Relaxed structures from a DFT study of interstitial Be at the As core of the 30° Shockley partial in BAs (F-43m)

They can include metastable forms and reference structures, such as a clean host or a free molecule. Learned potentials proposed many of the starting structures, and made any amorphous part.

The defect in the dipole's cell (As288B288Be, charge -1, net moment 1 μB), relaxed in r2SCAN:
577
Lattice="18.0959 -16.6167 0.8433 17.1672 16.6167 -0.6945 0 0 13.5337" pbc="T T T"
As 10.553 7.942 -0.272
B 12.528 8.631 -0.172
B 24.262 8.658 -0.205
B 14.586 3.107 -0.066
B 20.449 3.114 -0.05
As 14.532 5.177 -0.12
As 20.403 5.183 -0.094
B 16.487 5.867 -0.095
B 22.341 5.885 -0.137
As 16.467 7.938 -0.106
As 22.322 7.949 -0.143
B 18.422 8.628 -0.099
As 12.544 10.715 -0.149
As 18.428 10.7 -0.074
B 14.521 11.396 -0.085
B 20.38 11.391 -0.09
As 18.516 2.415 -0.026
As 14.567 13.471 -0.016
As 20.409 13.463 -0.034
B 16.541 14.166 0.011
As 10.951 -0.358 0.094
B 12.851 0.34 0.053
B 10.979 -2.446 0.216
B 22.66 -2.408 0.219
As 24.712 -5.858 0.375
B 9.044 -5.253 0.439
As 9.065 -3.199 0.361
As 26.688 -3.02 0.419
As 7.088 -5.908 0.513
B 26.683 -5.134 0.468
B 5.19 -2.462 0.616
B 28.706 -2.376 0.774
As 5.274 -0.371 0.761
B 3.366 0.341 0.83
Be 8.602 -0.93 1.001
As 34.762 -0.356 0.974
B 32.848 0.352 1.02
As 3.543 2.428 1.008
B 5.542 3.109 1.077
As 28.851 -0.296 1.156
As 5.593 5.185 1.153
B 29.113 3.187 1.296
As 29.139 5.236 1.323
B 7.581 5.844 1.312
B 25.253 5.919 1.444
B 9.566 8.654 1.385
As 9.622 2.314 1.479
As 27.18 2.525 1.486
As 11.557 5.15 1.486
As 23.324 5.199 1.541
As 13.514 7.936 1.536
As 25.242 7.969 1.453
As 21.439 2.423 1.642
B 11.59 3.064 1.551
B 23.362 3.132 1.581
As 17.474 5.175 1.606
B 13.525 5.856 1.551
B 19.42 5.868 1.598
As 19.398 7.936 1.589
B 15.48 8.626 1.581
B 21.344 8.629 1.562
As 15.491 10.702 1.608
As 21.34 10.694 1.586
B 17.454 11.393 1.628
B 21.538 0.351 1.724
As 15.583 2.41 1.652
B 17.525 3.105 1.653
As 17.492 13.467 1.691
B 19.448 14.164 1.686
B 17.745 -13.475 1.846
As 13.777 -0.361 1.783
As 19.609 -0.349 1.754
As 25.399 -0.294 1.75
B 9.863 0.259 1.79
B 15.699 0.339 1.757
As 15.787 -14.174 1.855
As 17.796 -11.403 1.906
B 19.759 -10.713 1.923
As 19.78 -8.639 1.947
B 15.869 -7.944 1.943
As 15.856 -5.877 1.928
B 17.803 -5.185 1.917
As 11.922 -3.134 1.931
As 17.76 -3.114 1.865
B 13.851 -2.432 1.871
B 19.704 -2.421 1.864
B 13.915 -10.697 1.958
As 13.922 -8.635 1.974
B 21.745 -7.952 1.988
As 21.74 -5.873 1.97
B 11.954 -5.203 1.983
B 23.703 -5.175 2.032
As 23.67 -3.095 1.961
B 25.621 -2.359 2.019
As 25.696 -8.671 2.134
B 10.028 -7.975 2.076
As 10.024 -5.926 2.091
As 27.677 -5.86 2.204
B 6.115 -5.232 2.232
B 7.998 -2.457 2.214
B 27.166 0.572 2.172
As 6.103 -3.174 2.283
B 29.663 -5.197 2.374
As 29.703 -3.115 2.45
B 31.705 -2.442 2.528
As 2.37 -0.357 2.508
B 0.452 0.348 2.549
B 6.147 0.338 2.512
As 31.898 -0.356 2.697
B 30.023 0.348 2.776
As 6.499 2.392 2.786
As 7.928 -0.472 2.929
As 30.078 2.453 2.928
As 8.571 5.113 3.048
B 28.17 5.925 3.036
B 8.56 2.994 3.082
B 26.208 3.29 3.138
As 26.208 5.294 3.132
B 10.549 5.838 3.143
As 10.551 7.94 3.112
B 22.345 5.877 3.245
As 22.322 7.939 3.239
B 12.525 8.63 3.213
B 24.266 8.631 3.176
As 12.54 10.717 3.237
As 12.62 2.387 3.289
As 24.328 2.46 3.276
B 14.573 3.096 3.317
B 20.455 3.109 3.332
As 14.524 5.169 3.263
As 20.406 5.178 3.288
B 16.481 5.862 3.288
As 16.463 7.934 3.277
B 18.418 8.625 3.284
As 18.421 10.696 3.31
B 14.516 11.396 3.303
B 20.371 11.387 3.296
B 18.624 0.342 3.439
B 24.364 0.369 3.388
As 18.52 2.413 3.356
As 14.558 13.473 3.376
As 20.388 13.458 3.359
B 16.531 14.166 3.402
As 18.694 -14.178 3.527
B 16.771 -2.424 3.544
As 10.851 -0.401 3.533
As 16.694 -0.352 3.457
As 22.481 -0.337 3.454
B 12.772 0.318 3.46
B 14.845 -13.465 3.575
B 20.67 -13.48 3.551
As 14.88 -11.396 3.628
As 20.73 -11.407 3.616
B 16.83 -10.707 3.609
As 16.844 -8.637 3.63
B 18.799 -7.947 3.634
As 18.788 -5.876 3.619
B 14.876 -5.19 3.62
B 20.743 -5.186 3.641
As 14.836 -3.122 3.568
As 20.7 -3.114 3.582
B 10.936 -2.469 3.634
B 22.645 -2.408 3.606
B 22.708 -10.727 3.677
As 11.008 -8.648 3.745
As 22.733 -8.643 3.697
B 12.948 -7.948 3.677
As 12.937 -5.887 3.665
B 24.708 -7.958 3.791
As 24.714 -5.86 3.758
B 9.044 -5.266 3.803
B 26.689 -5.141 3.848
As 9.031 -3.221 3.804
As 26.702 -3.034 3.796
As 7.092 -5.93 3.891
B 5.157 -2.46 4.013
B 27.228 0.567 3.996
B 28.734 -2.393 4.135
As 5.181 -0.366 4.169
B 3.301 0.353 4.242
As 34.737 -0.356 4.387
As 28.982 -0.319 4.416
B 32.818 0.35 4.433
As 3.527 2.434 4.399
B 5.532 3.116 4.469
As 5.587 5.19 4.541
B 29.133 3.194 4.646
As 27.213 2.516 4.717
As 29.146 5.238 4.696
B 7.58 5.842 4.694
B 9.564 8.655 4.77
As 9.626 2.336 4.876
B 11.597 3.07 4.937
As 11.558 5.153 4.87
As 23.321 5.198 4.933
B 13.526 5.855 4.935
B 25.251 5.918 4.857
As 13.514 7.935 4.919
As 25.242 7.965 4.857
B 21.341 8.622 4.943
As 25.526 -0.28 5.009
As 15.583 2.408 5.032
As 21.434 2.422 5.034
B 17.525 3.103 5.034
B 23.357 3.132 4.972
As 17.473 5.173 4.988
B 19.419 5.865 4.979
As 19.396 7.932 4.97
B 15.48 8.623 4.964
As 15.491 10.698 4.991
As 21.336 10.683 4.966
B 17.452 11.389 5.012
B 15.701 0.337 5.131
B 21.52 0.349 5.132
As 17.486 13.463 5.077
B 19.437 14.163 5.074
As 15.779 -14.174 5.248
B 17.739 -13.475 5.237
As 17.759 -3.116 5.25
As 13.78 -0.366 5.155
As 19.599 -0.349 5.156
B 9.847 0.288 5.246
As 17.793 -11.403 5.293
B 13.919 -10.695 5.337
B 19.757 -10.712 5.309
As 19.78 -8.637 5.331
B 15.87 -7.944 5.326
As 15.857 -5.878 5.313
B 17.802 -5.186 5.302
As 11.926 -3.152 5.316
As 23.684 -3.083 5.339
B 13.852 -2.438 5.254
B 19.701 -2.422 5.25
As 13.925 -8.634 5.357
B 21.746 -7.949 5.373
As 21.744 -5.869 5.353
B 11.956 -5.217 5.367
B 23.71 -5.169 5.412
B 25.647 -2.346 5.382
As 25.694 -8.671 5.516
B 10.031 -7.989 5.457
As 10.028 -5.947 5.459
B 8.051 -2.583 5.544
As 27.674 -5.859 5.591
B 6.11 -5.252 5.606
As 6.109 -3.201 5.653
B 29.655 -5.191 5.764
As 29.689 -3.105 5.846
As 8.037 -0.565 5.847
B 31.685 -2.435 5.921
As 2.349 -0.359 5.903
B 6.209 0.33 5.857
B 0.451 0.35 5.942
As 31.797 -0.342 6.114
B 29.85 0.383 6.2
As 6.521 2.392 6.163
As 30.027 2.466 6.319
As 8.573 5.128 6.434
B 28.178 5.906 6.419
B 8.569 3.02 6.47
B 26.269 3.119 6.511
As 26.243 5.202 6.509
B 10.552 5.844 6.526
As 10.553 7.942 6.495
As 14.529 5.173 6.646
B 22.339 5.879 6.629
As 22.32 7.94 6.622
B 12.527 8.63 6.595
B 24.259 8.642 6.558
As 12.543 10.715 6.618
B 24.516 0.381 6.736
As 12.636 2.395 6.673
As 18.515 2.413 6.74
As 24.35 2.442 6.652
B 14.584 3.101 6.701
B 20.448 3.111 6.716
As 20.401 5.179 6.672
B 16.485 5.864 6.671
As 16.465 7.936 6.661
B 18.42 8.625 6.668
As 18.423 10.696 6.693
B 14.518 11.395 6.683
B 20.375 11.385 6.676
As 20.396 13.457 6.734
As 16.68 -0.354 6.843
As 22.565 -0.337 6.814
B 12.817 0.326 6.835
B 18.605 0.341 6.825
As 14.562 13.471 6.754
B 16.531 14.166 6.784
As 18.695 -14.176 6.914
B 20.668 -13.474 6.94
B 16.768 -2.426 6.928
As 10.921 -0.39 6.91
B 14.821 -13.471 6.964
As 14.87 -11.399 7.014
As 20.729 -11.403 7.003
B 16.825 -10.709 6.994
As 16.843 -8.638 7.015
B 18.799 -7.947 7.018
As 18.79 -5.875 7.002
B 14.874 -5.193 7.004
B 20.746 -5.184 7.024
As 14.834 -3.125 6.953
As 20.708 -3.109 6.963
B 10.949 -2.475 7.012
B 22.66 -2.408 6.985
B 22.707 -10.724 7.064
As 11.005 -8.659 7.13
As 22.732 -8.642 7.083
B 12.947 -7.957 7.062
As 12.935 -5.895 7.051
As 24.712 -5.858 7.142
B 24.707 -7.957 7.175
B 9.057 -5.304 7.171
B 26.683 -5.134 7.234
As 9.055 -3.282 7.163
As 26.687 -3.02 7.186
As 7.092 -5.931 7.269
B 5.172 -2.471 7.382
B 28.705 -2.376 7.541
As 5.222 -0.37 7.525
B 3.329 0.35 7.605
As 34.742 -0.356 7.755
B 32.835 0.353 7.796
As 3.539 2.433 7.779
As 28.85 -0.295 7.924
B 5.55 3.107 7.853
As 5.593 5.186 7.924
B 29.112 3.187 8.066
As 29.139 5.236 8.094
B 7.582 5.849 8.08
B 25.253 5.916 8.211
As 25.243 7.964 8.219
B 9.567 8.656 8.152
As 9.652 2.355 8.252
As 27.179 2.525 8.255
B 11.613 3.085 8.319
B 23.362 3.131 8.348
As 11.567 5.164 8.253
As 23.324 5.197 8.307
B 13.531 5.863 8.318
As 13.517 7.941 8.303
B 15.483 8.628 8.348
B 21.344 8.625 8.326
As 21.343 10.687 8.347
As 15.585 2.41 8.418
As 21.439 2.422 8.408
B 17.527 3.105 8.419
As 17.474 5.175 8.373
B 19.42 5.867 8.364
As 19.398 7.934 8.355
As 15.493 10.704 8.376
B 17.455 11.393 8.396
As 8.089 -0.567 8.494
As 19.612 -0.349 8.519
As 25.399 -0.294 8.517
B 15.701 0.339 8.523
B 21.541 0.35 8.489
As 17.493 13.467 8.46
B 19.45 14.163 8.453
As 15.782 -14.173 8.626
B 17.739 -13.472 8.619
As 17.764 -3.115 8.63
B 13.854 -2.435 8.639
B 19.706 -2.421 8.629
As 13.778 -0.362 8.551
B 9.913 0.303 8.559
As 17.793 -11.401 8.676
B 13.915 -10.698 8.726
B 19.756 -10.71 8.694
As 13.923 -8.637 8.743
As 19.779 -8.637 8.716
B 15.869 -7.945 8.711
As 15.857 -5.879 8.696
As 21.74 -5.872 8.738
B 17.804 -5.186 8.684
As 11.928 -3.148 8.701
As 23.67 -3.094 8.728
B 10.03 -7.985 8.842
B 21.744 -7.95 8.758
As 10.026 -5.942 8.848
B 11.956 -5.214 8.75
B 23.703 -5.175 8.798
B 8.075 -2.57 8.838
B 25.621 -2.358 8.786
As 25.695 -8.667 8.901
B 27.165 0.572 8.941
As 27.677 -5.859 8.971
B 6.12 -5.248 8.986
As 6.131 -3.196 9.023
B 29.662 -5.196 9.142
As 29.701 -3.115 9.218
B 6.343 0.309 9.193
B 31.702 -2.442 9.297
As 2.371 -0.359 9.279
B 0.452 0.349 9.323
As 31.891 -0.356 9.471
B 30.019 0.349 9.549
As 6.557 2.378 9.537
As 30.076 2.453 9.698
B 8.585 3.025 9.849
As 8.58 5.132 9.816
B 28.168 5.93 9.809
B 26.208 3.292 9.907
As 26.207 5.297 9.902
B 10.557 5.849 9.91
As 10.555 7.947 9.879
B 24.269 8.634 9.941
As 24.327 2.461 10.044
As 14.53 5.175 10.03
B 22.346 5.879 10.012
As 16.467 7.938 10.044
As 22.324 7.941 10.005
B 12.528 8.635 9.98
As 12.542 10.721 10.005
As 12.632 2.399 10.058
As 18.523 2.415 10.123
B 14.583 3.102 10.085
B 20.456 3.11 10.099
As 20.407 5.18 10.055
B 16.486 5.866 10.055
B 18.422 8.628 10.05
As 18.429 10.699 10.075
B 14.519 11.398 10.071
B 20.383 11.39 10.058
As 14.561 13.474 10.143
As 20.415 13.462 10.112
As 16.703 -0.351 10.22
As 22.481 -0.336 10.221
B 12.776 0.328 10.219
B 18.631 0.343 10.202
B 24.363 0.37 10.155
B 16.535 14.167 10.17
As 18.696 -14.177 10.296
B 14.843 -13.464 10.345
B 20.674 -13.479 10.321
As 14.844 -3.121 10.332
As 20.701 -3.113 10.349
B 16.778 -2.423 10.307
As 10.854 -0.386 10.276
As 14.879 -11.396 10.398
As 20.731 -11.406 10.385
B 16.829 -10.706 10.378
B 22.71 -10.727 10.446
As 16.844 -8.636 10.399
B 12.949 -7.948 10.447
B 18.798 -7.946 10.403
As 12.937 -5.888 10.434
As 18.789 -5.875 10.387
B 14.878 -5.189 10.387
B 20.743 -5.185 10.408
B 10.941 -2.459 10.386
B 22.646 -2.407 10.373
As 11.005 -8.639 10.518
As 22.734 -8.643 10.465
As 24.714 -5.859 10.525
B 9.043 -5.248 10.546
As 9.031 -3.198 10.518
B 24.708 -7.956 10.559
B 26.689 -5.141 10.615
As 26.701 -3.034 10.563
As 7.096 -5.927 10.652
B 5.201 -2.469 10.761
B 27.225 0.567 10.766
B 28.732 -2.393 10.903
As 5.323 -0.38 10.881
B 3.398 0.341 10.956
As 34.743 -0.356 11.156
As 28.979 -0.319 11.186
B 32.821 0.35 11.203
As 3.556 2.426 11.153
B 5.561 3.098 11.226
As 5.599 5.181 11.301
B 29.131 3.195 11.414
As 27.211 2.517 11.485
As 29.145 5.24 11.465
B 7.585 5.847 11.462
B 9.566 8.657 11.537
As 9.639 2.355 11.633
As 11.565 5.163 11.638
B 25.252 5.926 11.626
As 25.24 7.976 11.627
B 11.607 3.084 11.702
B 23.357 3.135 11.74
As 23.322 5.203 11.701
B 13.531 5.862 11.702
B 19.421 5.868 11.746
As 13.518 7.94 11.686
As 19.399 7.936 11.737
B 15.484 8.628 11.731
B 21.345 8.627 11.709
As 21.343 10.688 11.732
As 25.524 -0.279 11.777
As 15.588 2.412 11.799
As 21.435 2.424 11.801
B 17.529 3.107 11.801
As 17.476 5.177 11.755
As 15.497 10.702 11.758
B 17.46 11.393 11.778
As 17.502 13.466 11.839
B 19.462 14.164 11.831
As 13.797 -0.358 11.91
As 19.6 -0.348 11.923
B 9.867 0.308 11.93
B 15.715 0.341 11.888
B 21.521 0.351 11.899
As 15.78 -14.174 12.015
B 17.741 -13.475 12.005
As 17.76 -3.114 12.017
B 13.865 -2.429 12.011
B 19.702 -2.42 12.017
As 17.794 -11.403 12.06
B 13.918 -10.693 12.106
B 19.758 -10.712 12.077
As 13.924 -8.633 12.126
As 19.781 -8.637 12.099
B 15.87 -7.943 12.094
B 21.747 -7.948 12.14
As 15.857 -5.876 12.08
As 21.744 -5.869 12.12
B 11.958 -5.202 12.131
B 17.802 -5.184 12.069
As 11.941 -3.137 12.066
As 23.683 -3.083 12.106
B 25.646 -2.345 12.149
B 10.023 -7.96 12.231
As 10.017 -5.901 12.23
B 23.71 -5.168 12.18
B 8.06 -2.572 12.226
As 25.696 -8.668 12.284
As 27.674 -5.857 12.358
B 6.118 -5.246 12.371
As 6.128 -3.198 12.413
B 29.657 -5.19 12.531
As 8.091 -0.552 12.513
As 29.691 -3.104 12.613
As 2.411 -0.36 12.643
B 6.267 0.325 12.611
B 31.686 -2.435 12.687
B 0.492 0.347 12.691
As 31.799 -0.342 12.88
As 6.537 2.385 12.929
B 29.851 0.383 12.966
As 30.028 2.465 13.085
B 8.571 3.015 13.234
As 8.575 5.126 13.2
B 28.175 5.914 13.185
B 26.269 3.122 13.278
As 26.243 5.206 13.277
B 10.552 5.844 13.294
As 12.639 2.402 13.439
As 24.35 2.444 13.419
B 24.514 0.382 13.504
As 16.68 -0.352 13.608
As 22.564 -0.337 13.582
B 18.606 0.343 13.592
As 18.708 -14.178 13.674
B 14.822 -13.471 13.73
B 20.682 -13.483 13.698
As 14.834 -3.12 13.718
As 20.707 -3.109 13.731
B 16.769 -2.423 13.694
As 14.871 -11.399 13.781
As 20.736 -11.409 13.765
B 16.826 -10.709 13.761
B 22.712 -10.729 13.825
As 16.843 -8.637 13.781
As 22.735 -8.644 13.846
B 12.945 -7.949 13.829
B 18.799 -7.947 13.785
As 12.932 -5.886 13.816
As 18.791 -5.874 13.769
B 14.873 -5.188 13.77
B 20.746 -5.183 13.791
As 11.002 -8.647 13.897
B 24.708 -7.957 13.942
